Calculated properties

Formula & System & Theory & Remark & Elastic stiffness constant C11 [GPa] & Elastic stiffness constant C12 [GPa] & Elastic stiffness constant C13 [GPa] & Elastic stiffness constant C33 [GPa] & Elastic stiffness constant C44 [GPa] \\
\hline
wz-AlN:Mg,Ti with 8.33% Mg and 8.33% Ti as percentages of all cation sites & (0001) film at +2% biaxial strain, one quasi-random Al40Mg4Ti4N48 cell, single domain & r2SCAN & not checked against measurements & 335 & 115 & 111 & 254 & 121 \\